- film of SrTiO3 (100) on Sr3Ti2O7 (001): r2SCAN+rVV10 work of separation (WoS) 2.91 J m-2, shortest film–substrate distance 1.95 angstrom, interface dipole (ID) 2.59 eV
- Ti2AlN (0001)/AlAs (110) interface, lattice match 3: r2SCAN+rVV10 with HSE06 band edges (remark: this method failed a lab check: a barrier's change between two metals on one substrate) φ_Bn 0.571 eV, φ_Bp 1.41 eV
- film of NbB (010) on InGaAs2 (100) [zincblende (110)], lattice match 2: r2SCAN+rVV10 shortest film–substrate distance 2.39 angstrom, interface dipole (ID) -0.874 eV
- film of Ag2O (110) on ZnSe (110): r2SCAN+rVV10 work of separation (WoS) 1.05 J m-2, shortest film–substrate distance 1.93 angstrom, interface dipole (ID) -0.660 eV
- film of Ir (110) on Mg2Si (110), lattice match 2: r2SCAN+rVV10 (remark: this method failed a lab check: work of separation) work of separation (WoS) 4.03 J m-2
- Fd-3m LaRh2(110) on Fm-3m CeO2(110): r2SCAN+rVV10 (remark: this method failed a lab check: work of separation) work of separation (WoS) 2.32 J m-2
- film of ScB2 (0001) on Cu2GeTe3 (101): r2SCAN+rVV10 work of separation (WoS) 2.39 J m-2, shortest film–substrate distance 2.63 angstrom, contact potential difference Φ(film) − Φ(substrate) -0.584 eV
- film of cubic GaN (100) on AgLaOS (001): r2SCAN+rVV10 work of separation (WoS) 2.20 J m-2, shortest film–substrate distance 2.17 angstrom, interface dipole (ID) 0.117 eV
- vertical MoxW1−xSe2 (x = 0.5)/SnS2 heterostructure of monolayers: r2SCAN+rVV10 interface binding energy 14.8 meV Å⁻², separation between the two sheets 3.46 angstrom, interfacial dipole shift -0.0250 eV
- P63/mmc Hf(10-11) on I-42m Cu2ZnSiTe4(103): r2SCAN+rVV10 with HSE06 band edges (remark: this method failed a lab check: a barrier's change between two metals on one substrate) φ_Bn 0.437 eV, φ_Bp 0.442 eV
- I4/mmm WSi2(101) on C2/m BaBiO3(010): r2SCAN+rVV10 shortest film–substrate distance 1.64 angstrom, interface dipole (ID) 0.592 eV
- film of TiAl (101) on GdNbO4 (22-1): r2SCAN+rVV10 shortest film–substrate distance 1.87 angstrom, interface dipole (ID) 0.446 eV
- Cm AlGa3N4(010) [wurtzite (11-20)] on R-3c Ga2O3(01-12): r2SCAN+rVV10 with HSE06 band edges valence band step from the substrate to the film 1.19 eV, conduction band step from the substrate to the film 0.293 eV
- film of MoSi2 (110) on Pr2O2S (0001): r2SCAN+rVV10 shortest film–substrate distance 1.74 angstrom, interface dipole (ID) 1.33 eV
- Si (110)/ZnSnP2 (110): r2SCAN+rVV10 with HSE06 band edges valence band step from the substrate to the film 0.0218 eV, conduction band step from the substrate to the film -0.580 eV
- Mo3Pt gate on amorphous HfO2: r2SCAN meta-GGA (remark: a learned potential made the glass; this method failed a lab check: effective work function on HfO₂) metal gate effective work function 4.06 eV
- film of NbAu2 (10-10) on SrMg2N2 (0001): r2SCAN+rVV10 shortest film–substrate distance 1.98 angstrom, interface dipole (ID) 2.52 eV
- P-4m2 CdZnTe2(112) [zincblende (110)] on R-3m KSmS2(10-14): r2SCAN+rVV10 with HSE06 band edges (remark: 4f levels left out) valence band step from the substrate to the film 1.03 eV, conduction band step from the substrate to the film -0.527 eV
- SrSe (100)/BaMg2Bi2 (0001): r2SCAN+rVV10 with HSE06 band edges valence band step from the substrate to the film -2.03 eV, conduction band step from the substrate to the film 0.341 eV
- film of Cr (110) on C-type Pr2O3 (110): r2SCAN+rVV10 shortest film–substrate distance 2.00 angstrom, interface dipole (ID) 3.39 eV
- film of Co2AlSi2 (01-11) on PbS (100): r2SCAN+rVV10 (remark: this method failed a lab check: work of separation) work of separation (WoS) 1.15 J m-2
- vertical MoSTe/Bi2Se3 heterostructure of monolayers: HSE06 with r2SCAN's spin-orbit shift (remark: unreliable, as it has next to no gap) theoretical band gap of the bottom layer 0.915 eV, theoretical band gap of the top layer 1.49 eV
- film of SrIn2O4 (001) on GaP (110): r2SCAN+rVV10 work of separation (WoS) 1.02 J m-2, shortest film–substrate distance 1.67 angstrom, interface dipole (ID) -0.789 eV
- P-3m1 Sm2O2S(01-11) on R-3m RbLaO2(10-14), fit 2: r2SCAN+rVV10 work of separation (WoS) 0.965 J m-2, shortest film–substrate distance 2.39 angstrom, interface dipole (ID) 1.86 eV